DFT results

reaction MoH2Cp2* → MoH2(Cp)* + (Cp)* on Si-terminated tetragonal MoSi2(112) precovered with 3.0 (Cp) per nm², surface cell area 1.65 nm²
functional: harmonic transition-state theory on optB88-vdW//rev-vdW-DF2
remark: the same calculation in rev-vdW-DF2 missed its lab check on clean surfaces' barriers; the saddle has no imaginary mode on a rigid slab; the search may have missed a lower arrangement of the layer; a lower path may have been missed; DFT didn't follow the whole path; may be too fast, as any rise to the separated fragments isn't counted
log10 of the forward rate constant in s⁻¹ at 200 °C: -5.2
log10 of the forward rate constant in s⁻¹ at 300 °C: -1.8
log10 of the forward rate constant in s⁻¹ at 400 °C: 0.5
common logarithm of the reaction probability per surface collision from the gas phase at 300 °C, layer blocking not included: -10.2

surface step Ir(C2H4)(acac)* → Ir(C2H4)* + acac* on the Ir(100) surface, acac: acetylacetonate
functional: harmonic transition-state theory on rev-vdW-DF2
remark: this method missed its lab check on barriers; the saddle is mainly another motion than the bond's breaking
log10 of the forward rate constant in s⁻¹ at 200 °C: 10.1
log10 of the forward rate constant in s⁻¹ at 300 °C: 10.5
log10 of the forward rate constant in s⁻¹ at 400 °C: 10.9
log10 of the site-normalized backward rate constant in s⁻¹ at unit coverages, 300 °C: 8.8

reaction MoHCp(CO)3* → MoH(cyclo[CCHCHCHCH])(CO)3* + H* on Mo(110) precovered with 9.1 CO per nm², surface cell area 1.75 nm²
functional: harmonic transition-state theory on r²SCAN+rVV10//rev-vdW-DF2
remark: the same calculation in rev-vdW-DF2 missed its lab check on clean surfaces' barriers; the barrier may be too high, as the path starts above the reactants' lowest state; a lower path, on which other bonds change too, may exist; may be too fast, as any rise to the separated fragments isn't counted
log10 of the forward rate constant in s⁻¹ at 200 °C: -17.4
log10 of the forward rate constant in s⁻¹ at 300 °C: -12.0
log10 of the forward rate constant in s⁻¹ at 400 °C: -8.1

reaction Ni(CH2CHCH2)2* → Ni(CH2CHCH2)* + CH2CHCH2* on Ni/Si-terminated NiSi(111) precovered with 2.6 H per nm², surface cell area 1.16 nm²
functional: harmonic transition-state theory on rev-vdW-DF2
remark: this method missed its lab check on clean surfaces' barriers; the layer rearranges into a higher form than its reference, and a lower one may exist; may be too fast, as any rise to the separated fragments isn't counted
log10 of the forward rate constant in s⁻¹ at 200 °C: 8.2
log10 of the forward rate constant in s⁻¹ at 300 °C: 8.9
log10 of the forward rate constant in s⁻¹ at 400 °C: 9.5
common logarithm of the reaction probability per surface collision from the gas phase at 300 °C, layer blocking not included: 0.0

CH3CH2I(ads) → C2H5(ads) + I(ads) on Rh(111) at a CO precoverage of 9.9 nm⁻², surface cell area 1.01 nm²
functional: harmonic transition-state theory on rev-vdW-DF2
remark: this method missed its lab check on clean surfaces' barriers
log10 of the forward rate constant in s⁻¹ at 200 °C: 3.5
log10 of the forward rate constant in s⁻¹ at 300 °C: 5.0
log10 of the forward rate constant in s⁻¹ at 400 °C: 6.2
log10 of the site-normalized backward rate constant in s⁻¹ at unit coverages, 300 °C: 4.8

reaction Ru(PhEt)(chd)* → Ru(cyclo[CH2CHCHCHCHCH])(PhEt)* + H* on Ru(10-15) precovered with 5.9 NH per nm², 1.69 nm² cell, PhEt: ethylbenzene, chd: 1,3-cyclohexadiene
functional: harmonic transition-state theory on rev-vdW-DF2
remark: this method missed its lab check on clean surfaces' barriers; a bond is so stretched that an adsorbate may be little more than its pieces; the layer rearranges into a higher form than its reference, and a lower one may exist; an adsorbate's ring lies on the surface, and has nearly left its metal; it may split as it lands; the barrier may be far too high, as the path may not begin at the reactant's lowest pose; the search may have missed a lower arrangement of the layer; the barrier may be too low, as DFT didn't follow the whole path; may be too fast, as any rise to the separated fragments isn't counted
log10 of the forward rate constant in s⁻¹ at 200 °C: 6.8
log10 of the forward rate constant in s⁻¹ at 300 °C: 7.8
log10 of the forward rate constant in s⁻¹ at 400 °C: 8.6

SiH4* + Cl* -> SiH3* + HCl* on Si/Ti-terminated C54 TiSi2 (131) (lattice parameters a < b < c)
functional: harmonic transition-state theory on RPBE//rev-vdW-DF2
remark: the path's real top is probably higher; probably too high; only an estimate, as no saddle converged; a reactant or product has no intact minimum
log10 of the forward rate constant in s⁻¹ at 200 °C, per site at unit coverages: -5.1
log10 of the forward rate constant in s⁻¹ at 300 °C, per site at unit coverages: -1.6
log10 of the forward rate constant in s⁻¹ at 400 °C, per site at unit coverages: 0.8

reaction Mo(C6H6)2* → Mo(cyclo[CCHCHCHCHCH])(C6H6)* + H* on Si-terminated Mo5Si3(110)
functional: harmonic transition-state theory on optB88-vdW//rev-vdW-DF2
remark: the same calculation in rev-vdW-DF2 missed its lab check on barriers
log10 of the forward rate constant in s⁻¹ at 200 °C: 5.1
log10 of the forward rate constant in s⁻¹ at 300 °C: 6.4
log10 of the forward rate constant in s⁻¹ at 400 °C: 7.3
log10 of the site-normalized backward rate constant in s⁻¹ at unit coverages, 300 °C: -10.8
base-10 logarithm of the reactive sticking coefficient at 300 °C: -0.3

AlH(CH3)2* → AlH(CH3)* + CH3* on the (110) face of NiAl, Al/Ni-terminated, with 3.7 Cp nm⁻² preadsorbed, surface cell area 1.64 nm²
functional: harmonic transition-state theory on rev-vdW-DF2
remark: this method missed its lab check on clean surfaces' barriers; the layer rearranges into a higher form than its reference, and a lower one may exist; the barrier may be far too high, as the path may not begin at the reactant's lowest pose
log10 of the forward rate constant in s⁻¹ at 200 °C: 6.3
log10 of the forward rate constant in s⁻¹ at 300 °C: 7.3
log10 of the forward rate constant in s⁻¹ at 400 °C: 8.1

the reaction AlH(CH3)2* → AlH(CH3)* + CH3* on Al-terminated Al3Ta(110) precovered with 7.2 Br per nm², 1.4 nm² cell
functional: harmonic transition-state theory on optB88-vdW//rev-vdW-DF2
remark: the same calculation in rev-vdW-DF2 missed its lab check on clean surfaces' barriers; the surface itself rearranges; the layer rearranges into a lower form than its reference; the layer has a lower arrangement that the search missed; counts from the reactant's rearranged layer; the top may be too high, as its layer is in a higher form than the reactant's; may include a further rebuilding of the surface
log10 of the forward rate constant in s⁻¹ at 200 °C: 3.7
log10 of the forward rate constant in s⁻¹ at 300 °C: 5.0
log10 of the forward rate constant in s⁻¹ at 400 °C: 6.0

Ta(CH3)2(NH2)Cl2* dissociation into Ta(CH3)2Cl2* + NH2* on the nitrogen-terminated (10-11) surface of ε-TaN
functional: harmonic transition-state theory on rev-vdW-DF2
remark: this method missed its lab check on barriers; a bond is so stretched that an adsorbate may be little more than its pieces
log10 of the forward rate constant in s⁻¹ at 200 °C: 10.2
log10 of the forward rate constant in s⁻¹ at 300 °C: 10.7
log10 of the forward rate constant in s⁻¹ at 400 °C: 11.1

the reaction CO* → C* + O* on Si-terminated NiSi2(111) precovered with 7.8 CO per nm², 1.15 nm² cell
functional: harmonic transition-state theory on r²SCAN+rVV10//rev-vdW-DF2
remark: the same calculation in rev-vdW-DF2 missed its lab check on clean surfaces' barriers; the surface itself rearranges; an adsorbed state may be short-lived; the layer has a lower arrangement that the search missed; the layer is metastable
log10 of the forward rate constant in s⁻¹ at 200 °C: -2.6
log10 of the forward rate constant in s⁻¹ at 300 °C: 0.2
log10 of the forward rate constant in s⁻¹ at 400 °C: 2.2

reaction NiCpN* → Ni(Cp)* + N* on Al-terminated Ni2Al3(10-11)
functional: harmonic transition-state theory on RPBE//rev-vdW-DF2
log10 of the forward rate constant in s⁻¹ at 200 °C: 9.3
log10 of the forward rate constant in s⁻¹ at 300 °C: 10.0
log10 of the forward rate constant in s⁻¹ at 400 °C: 10.4
log10 of the site-normalized backward rate constant in s⁻¹ at unit coverages, 300 °C: -6.5

reaction H2O* + O* → 2 OH* on Al-terminated D023-ZrAl3(110)
functional: harmonic transition-state theory on RPBE//rev-vdW-DF2
remark: the barrier may be too low, as DFT didn't follow the whole path
log10 of the forward rate constant in s⁻¹ at 200 °C, per site at unit coverages: 10.1
log10 of the forward rate constant in s⁻¹ at 300 °C, per site at unit coverages: 10.4
log10 of the forward rate constant in s⁻¹ at 400 °C, per site at unit coverages: 10.6
log10 of the site-normalized backward rate constant in s⁻¹ at unit coverages, 300 °C: 3.1

the reaction SiH3Cl* → SiH3* + Cl* on Si-terminated tetragonal WSi2(112) precovered with 14.5 Si per nm², 1.24 nm² cell
functional: harmonic transition-state theory on RPBE//rev-vdW-DF2
remark: the surface itself rearranges; the layer rearranges into a lower form than its reference; an adsorbed state may be short-lived; the search may have missed a lower arrangement of the layer
log10 of the forward rate constant in s⁻¹ at 200 °C: 5.5
log10 of the forward rate constant in s⁻¹ at 300 °C: 6.6
log10 of the forward rate constant in s⁻¹ at 400 °C: 7.3

reaction Cu(dmap)2* → Cu(CH3N(CH3)CH2C(CH3)O)(dmap)* + H* on Al-terminated θ-CuAl2(001), dmap: 1-dimethylamino-2-propoxide
functional: harmonic transition-state theory on RPBE//rev-vdW-DF2
remark: a bond is so stretched that an adsorbate may be little more than its pieces; the barrier may be too low, as DFT didn't follow the whole path; the barrier may be far too high, as the path may not begin at the reactant's lowest pose
log10 of the forward rate constant in s⁻¹ at 200 °C: 1.8
log10 of the forward rate constant in s⁻¹ at 300 °C: 4.0
log10 of the forward rate constant in s⁻¹ at 400 °C: 5.5

reaction SiH2Cl2* → SiHCl2* + H* on Si-terminated PtSi(011) (axes b < a < c) precovered with 3.8 CH2CHCH2 per nm², surface cell area 1.58 nm²
functional: harmonic transition-state theory on RPBE//rev-vdW-DF2
remark: the reactant is unbound in this method, so this means little
log10 of the forward rate constant in s⁻¹ at 200 °C: -1.9
log10 of the forward rate constant in s⁻¹ at 300 °C: 0.4
log10 of the forward rate constant in s⁻¹ at 400 °C: 2.0

the reaction CoH* + H* → Co* + H2* on Co/Si-terminated CoSi2(110)
functional: harmonic transition-state theory on RPBE//rev-vdW-DF2
remark: only an estimate, as no saddle converged
log10 of the forward rate constant in s⁻¹ at 200 °C, per site at unit coverages: 9.7
log10 of the forward rate constant in s⁻¹ at 300 °C, per site at unit coverages: 10.3
log10 of the forward rate constant in s⁻¹ at 400 °C, per site at unit coverages: 10.8
log10 of the site-normalized backward rate constant in s⁻¹ at unit coverages, 300 °C: 9.8

the reaction NiCp(NO)* → Ni(cyclo[CCHCHCHCH])(NO)* + H* on Ni-terminated δ-Ni2Si(100) (axes b < a < c) precovered with 3.8 Cl per nm², 1.05 nm² cell
functional: harmonic transition-state theory on r²SCAN+rVV10//rev-vdW-DF2
remark: the same calculation in rev-vdW-DF2 missed its lab check on clean surfaces' barriers; the layer rearranges into a higher form than its reference, and a lower one may exist; an adsorbate's ring lies on the surface, and has nearly left its metal; no saddle was found on the path; may be too fast, as any rise to the separated fragments isn't counted
log10 of the forward rate constant in s⁻¹ at 200 °C: -0.9
log10 of the forward rate constant in s⁻¹ at 300 °C: 1.6
log10 of the forward rate constant in s⁻¹ at 400 °C: 3.5

reaction Ti(Cp)* → Ti(cyclo[CCHCHCHCH])* + H* on Si/Ti-terminated Ti5Si3(0001)
functional: harmonic transition-state theory on RPBE//rev-vdW-DF2
log10 of the forward rate constant in s⁻¹ at 200 °C: 2.4
log10 of the forward rate constant in s⁻¹ at 300 °C: 4.2
log10 of the forward rate constant in s⁻¹ at 400 °C: 5.4

the reaction CCHCHCC* → CCHCHC* + C* on Al/Ru-terminated RuAl(110)
functional: harmonic transition-state theory on r²SCAN+rVV10//rev-vdW-DF2
remark: the same calculation in rev-vdW-DF2 missed its lab check on barriers; the slab's lower magnetic state isn't used
log10 of the forward rate constant in s⁻¹ at 200 °C: 1.7
log10 of the forward rate constant in s⁻¹ at 300 °C: 3.7
log10 of the forward rate constant in s⁻¹ at 400 °C: 5.1
log10 of the site-normalized backward rate constant in s⁻¹ at unit coverages, 300 °C: 0.6

reaction Ni(tmeda)Cl2* + Zn* → Ni(tmeda)Cl* + ZnCl* on Ni(111), tmeda: tetramethylethylenediamine
functional: harmonic transition-state theory on r²SCAN+rVV10//rev-vdW-DF2
remark: the same calculation in rev-vdW-DF2 missed its lab check on barriers; only an estimate, as no saddle converged
log10 of the forward rate constant in s⁻¹ at 200 °C, per site at unit coverages: 10.2
log10 of the forward rate constant in s⁻¹ at 300 °C, per site at unit coverages: 10.6
log10 of the forward rate constant in s⁻¹ at 400 °C, per site at unit coverages: 10.8
log10 of the site-normalized backward rate constant in s⁻¹ at unit coverages, 300 °C: 2.9

the reaction H2* + Cl* → HCl* + H* on Sc/Si-terminated ScSi(010) (axes c < a < b)
functional: harmonic transition-state theory on rev-vdW-DF2
remark: this method missed its lab check on barriers; freeing the products takes more than this barrier; probably too high; no saddle, and the path may rise further; a reactant or product has no intact minimum
log10 of the forward rate constant in s⁻¹ at 200 °C, per site at unit coverages: -7.3
log10 of the forward rate constant in s⁻¹ at 300 °C, per site at unit coverages: -3.7
log10 of the forward rate constant in s⁻¹ at 400 °C, per site at unit coverages: -1.1

SiH3Cl* → SiH3* + Cl* on I-precovered, Si-terminated NbSi2(10-12) (5.2 I/nm²), surface cell area 1.53 nm²
functional: harmonic transition-state theory on r²SCAN+rVV10//rev-vdW-DF2
remark: the same calculation in rev-vdW-DF2 missed its lab check on clean surfaces' barriers; the saddle has no imaginary mode on a rigid slab; the surface itself rearranges; the layer rearranges into a higher form than its reference, and a lower one may exist
log10 of the forward rate constant in s⁻¹ at 200 °C: 8.2
log10 of the forward rate constant in s⁻¹ at 300 °C: 8.6
log10 of the forward rate constant in s⁻¹ at 400 °C: 9.0
common logarithm of the reaction probability per surface collision from the gas phase at 300 °C, layer blocking not included: -2.9